First-principles data

[AM05] BiInHf6 [Pm-3] (remark: doubtful: it includes the strain energy of another functional's geometry): formation energy from the elements = -0.09 eV/atom
[PBEsol] Ni5Lu [P6/mmm]: formation energy from the elements = -0.32 eV/atom
[PBEsol] HfIn2MgO6 [R-3]: formation energy from the elements = -2.41 eV/atom
[RPA@PBEsol] CsRhS2 [R3m] (remark: doubtful: it includes the strain energy of another functional's geometry): formation energy from the elements = -0.89 eV/atom
[LDA] In5C3N [P63mc]: formation energy from the elements = 0.75 eV/atom
[rev-vdW-DF2] Pd2GeSe6 [C2/m]: formation energy from the elements = -0.27 eV/atom
[LDA] PtCoTi4 [P4/mmm] (remark: doubtful: it includes the strain energy of another functional's geometry): formation energy from the elements = -0.48 eV/atom
[r2SCAN] Cu2Pt9Fe [P4/mmm] (remark: doubtful: it includes the strain energy of another functional's geometry): formation energy from the elements = -0.18 eV/atom